DFT results

* Al5Ru3 (P4mm, #99): WC density of states N(E) averaged over approximately EF ± 0.2 eV 0.599 states/eV per atom
* AgLiAu6 (Cmmm, #65): HSE density of states N(E) averaged over approximately EF ± 0.2 eV 0.236 states/eV per atom
* AlLi2BaS4 (I222, #23), on the lattice of BaAg2AlS4: PBEsol+D3(BJ) density of states N(E) averaged over approximately EF ± 0.2 eV 0.976 states/eV per atom
* Co3Fe2Si (P-3m1, #164): rSCAN density of states N(E) averaged over approximately EF ± 0.2 eV 0.307 states/eV per atom, spin polarization around the Fermi energy -5.23 %, largest local spin magnetic moment μ_spin 3.083 μB
* InCuAuZr (F-43m, #216), on the lattice of ZrIrCuIn: HSE03 density of states N(E) averaged over approximately EF ± 0.2 eV 0.315 states/eV per atom, Fermi velocity averaged over the Fermi surface 7.311 10⁵ m/s
* LaLi2S3 (P-3m1, #164): WC density of states N(E) averaged over approximately EF ± 0.2 eV 0.800 states/eV per atom
* GaAu2Ni (Pmmm, #47): r²SCAN density of states N(E) averaged over approximately EF ± 0.2 eV 0.555 states/eV per atom, Fermi velocity averaged over the Fermi surface 5.439 10⁵ m/s
* Ag2MgSrSi2 (P-3m1, #164): TM density of states N(E) averaged over approximately EF ± 0.2 eV 0.401 states/eV per atom
* AlMg4 (Immm, #71): WC density of states N(E) averaged over approximately EF ± 0.2 eV 0.401 states/eV per atom
* Al2Fe7 (P-3m1, #164): HSE density of states N(E) averaged over approximately EF ± 0.2 eV 0.317 states/eV per atom, spin polarization around the Fermi energy -20.54 %, largest local spin magnetic moment μ_spin 3.039 μB
* B20 MnSi (P213, #198), +2.25% biaxial strain in the (001) plane: HSE density of states N(E) averaged over approximately EF ± 0.2 eV 0.369 states/eV per atom, spin polarization around the Fermi energy -26.67 %, largest local spin magnetic moment μ_spin 3.185 μB [lab value: unstrained MnSi (B20, P213): ordered moment = 0.4 μB (for Mn, approximate, low-temperature helical phase)]
* InNiPdSc (F-43m, #216): optPBE-vdW density of states N(E) averaged over approximately EF ± 0.2 eV 0.583 states/eV per atom, Fermi velocity averaged over the Fermi surface 5.398 10⁵ m/s, Voigt–Reuss–Hill shear modulus 39.48 GPa, Young's modulus (Voigt–Reuss–Hill average) 106.4 GPa, elastic tensor component C11 145.2 GPa, elastic tensor component C12 101.5 GPa
* Ta2Nb3Mn (R-3m): AM05 density of states N(E) averaged over approximately EF ± 0.2 eV 0.543 states/eV per atom
* HfTi3N4 (Pm-3m): r²SCAN density of states N(E) averaged over approximately EF ± 0.2 eV 0.427 states/eV per atom
* CoV3Hf2 (R-3m, #166): r²SCAN density of states N(E) averaged over approximately EF ± 0.2 eV 0.636 states/eV per atom
* TiWSeTe3 (P3m1): r²SCAN density of states N(E) averaged over approximately EF ± 0.2 eV 0.220 states/eV per atom